Calculated properties

According to band alignment (HSE06, as a correction to r2SCAN+rVV10), a CaSnF6(1 0 2) slab [P4_2/m, #84] has a lowest carrier injection barrier from CdTe calculated with the HSE06 hybrid functional of -0.08 eV, a HSE06 hole injection barrier from CdTe at the lowest-energy surface of 5.73 eV and a ΔE_c relative to CdTe (HSE06, most stable surface) of -0.08 eV.
At the band alignment (HSE06, as a correction to r2SCAN+rVV10) level, the (0 1 1) face of Zn3(BO3)2 (trizinc diborate) [Pnnm, #58] shows a lowest carrier injection barrier from CdTe calculated with the HSE06 hybrid functional of 1.40 eV, a HSE06 hole injection barrier from CdTe at the lowest-energy surface of 1.40 eV and a ΔE_c relative to CdTe (HSE06, most stable surface) of 1.83 eV.
According to band alignment (HSE06, as a correction to r2SCAN+rVV10), a SrAu2SnSe4(0 0 1) slab [I222, #23] (remark: the crystal distorts in a learned potential) has a lowest carrier injection barrier from CdTe calculated with the HSE06 hybrid functional of -0.39 eV, a HSE06 hole injection barrier from CdTe at the lowest-energy surface of 0.07 eV and a ΔE_c relative to CdTe (HSE06, most stable surface) of -0.39 eV.
According to band alignment (HSE06, as a correction to r2SCAN+rVV10), the (-211) surface of CaMg2Mn2(CN2)5 [P-1] has a lowest carrier injection barrier from CdTe calculated with the HSE06 hybrid functional of -0.58 eV, a HSE06 hole injection barrier from CdTe at the lowest-energy surface of -0.58 eV and a ΔE_c relative to CdTe (HSE06, most stable surface) of 3.08 eV.
At the band alignment (HSE06, as a correction to r2SCAN+rVV10) level, a Cd4MnTeSe4(2 1 0) slab [I-4, #82] shows a lowest carrier injection barrier from CdTe calculated with the HSE06 hybrid functional of -0.29 eV, a HSE06 hole injection barrier from CdTe at the lowest-energy surface of 0.20 eV and a ΔE_c relative to CdTe (HSE06, most stable surface) of -0.29 eV.
According to band alignment (HSE06, as a correction to r2SCAN+rVV10), the (110) surface of BeTe [F-43m] has a lowest carrier injection barrier from CdTe calculated with the HSE06 hybrid functional of -0.07 eV, a HSE06 hole injection barrier from CdTe at the lowest-energy surface of -0.07 eV and a ΔE_c relative to CdTe (HSE06, most stable surface) of 1.19 eV.